Task: estimate the r2SCAN result for BiO6Sr2Ta [Fm-3m] (remark: without LO-TO splitting).
Answer: ω_max(Γ) 847 cm⁻¹

Q: What does PBEsol give for As4Ga4HgS [R3m] (remark: without LO-TO splitting)?
A: The ω_max(Γ) is 347 cm⁻¹.

Q: What does PET-MAD-S 1.6+D3(BJ) (machine-learned potential) give for AuBa2LuO6 [Fm-3m] (remark: without LO-TO splitting)?
A: The ω_max(Γ) is 696 cm⁻¹.

Task: estimate the MACE-MPA-0 (machine-learned potential) result for Ge2MgO7Zn4 [R3m] (remark: without LO-TO splitting).
Answer: ω_max(Γ) 550 cm⁻¹

Q: What does GFN1-xTB (tight binding) give for B3GaP4 [P3m1] (remark: without LO-TO splitting)?
A: The ω_max(Γ) is 729 cm⁻¹.

Q: What does vdW-DF2 give for MoAl [Fd-3m] (remark: without LO-TO splitting)?
A: The ω_max(Γ) is 320 cm⁻¹.

Task: estimate the PET-OMat-S (machine-learned potential) result for Ru2Si2Zr [I4/mmm] (remark: without LO-TO splitting).
Answer: ω_max(Γ) 476 cm⁻¹

Task: estimate the HISS result for V4MoAl [P4/mmm] (at 6 GPa) (remark: without LO-TO splitting).
Answer: ω_max(Γ) 372 cm⁻¹

Q: What does r2SCAN give for AgNiTi4 [P4/mmm] (on the lattice of Ti4NiCu) (remark: without LO-TO splitting)?
A: The ω_max(Γ) is 347 cm⁻¹.

Task: estimate the rev-vdW-DF2 result for Hg2SeTe2Zn [Imm2] (at 3 GPa) (remark: without LO-TO splitting).
Answer: ω_max(Γ) 196 cm⁻¹

Q: What does r2SCAN give for Al3In2N5 [I-4m2] (on the lattice of In2Ga3N5) (remark: without LO-TO splitting)?
A: The ω_max(Γ) is 729 cm⁻¹.

Q: What does r2SCAN give for Ta2Nb2AsP3 [Pmm2] (remark: without LO-TO splitting)?
A: The ω_max(Γ) is 394 cm⁻¹.

Task: estimate the PET-OMAD-S (machine-learned potential) result for MoRu2Zr3 [P4/mmm] (remark: without LO-TO splitting).
Answer: ω_max(Γ) 264 cm⁻¹

Task: estimate the PBEsol result for P4Sr [P2_1/c] (remark: without LO-TO splitting).
Answer: ω_max(Γ) 473 cm⁻¹

Q: What does PET-OMat-S (machine-learned potential) give for Ba2Ag [Amm2] (remark: without LO-TO splitting)?
A: The ω_max(Γ) is 88 cm⁻¹.

Task: estimate the r2SCAN result for NiSiSr [P4/nmm] (remark: without LO-TO splitting).
Answer: ω_max(Γ) 359 cm⁻¹

Q: What does PBEsol give for Br4ClILa2 [Amm2] (+1.2% shear strain between [010] and [100]) (remark: without LO-TO splitting)?
A: The ω_max(Γ) is 216 cm⁻¹.

Task: estimate the PBEsol result for Lu5O4Y3 [C2] (remark: without LO-TO splitting).
Answer: ω_max(Γ) 390 cm⁻¹

Q: What does MACE-MPA-0 (machine-learned potential) give for ScO2 [P-1] (+1% uniaxial strain along [001]) (remark: without LO-TO splitting)?
A: The ω_max(Γ) is 1006 cm⁻¹.

Task: estimate the PBEsol result for BeS2SeTeZn3 [Pmm2] (remark: without LO-TO splitting).
Answer: ω_max(Γ) 507 cm⁻¹

Q: What does PET-OMat-S (machine-learned potential) give for AlCo3V2 [P4/mmm] (remark: without LO-TO splitting)?
A: The ω_max(Γ) is 356 cm⁻¹.

Q: What does HSE06 give for AsCuLa [P6_3/mmc] (remark: without LO-TO splitting)?
A: The ω_max(Γ) is 233 cm⁻¹.

Task: estimate the r2SCAN result for Ru2V [Immm] (-1.6% biaxial strain in the (100) plane) (remark: without LO-TO splitting).
Answer: ω_max(Γ) 240 cm⁻¹

Q: What does N12 give for GaIn4P2Sb3 [R3m] (+2.4% biaxial strain in the (0001) plane) (remark: without LO-TO splitting)?
A: The ω_max(Γ) is 307 cm⁻¹.

Task: estimate the PBEsol result for CsSe2Y [P-3m1] (remark: without LO-TO splitting).
Answer: ω_max(Γ) 205 cm⁻¹

Q: What does rVV10 give for Br4NbOTl [C2] (+5.4% shear strain between [010] and [100]) (remark: without LO-TO splitting)?
A: The ω_max(Γ) is 647 cm⁻¹.

Q: What does HSE06+D3 give for Al2Ca2Se5 [P-3m1] (remark: without LO-TO splitting)?
A: The ω_max(Γ) is 477 cm⁻¹.

Q: What does rVV10 give for AsClSe [P3m1] (at 3 GPa) (remark: without LO-TO splitting)?
A: The ω_max(Γ) is 272 cm⁻¹.

Q: What does SevenNet-l3i5 (machine-learned potential) give for V4NiPd [Cmmm] (-3% biaxial strain in the (001) plane) (remark: without LO-TO splitting)?
A: The ω_max(Γ) is 257 cm⁻¹.

Q: What does PBEsol give for In2GeO [I-42d] (remark: without LO-TO splitting)?
A: The ω_max(Γ) is 330 cm⁻¹.

Q: What does SevenNet-l3i5 (machine-learned potential) give for BiCl6InK2 [R3] (remark: without LO-TO splitting)?
A: The ω_max(Γ) is 217 cm⁻¹.

Task: estimate the HISS result for AlAuCuHf [F-43m] (remark: without LO-TO splitting).
Answer: ω_max(Γ) 230 cm⁻¹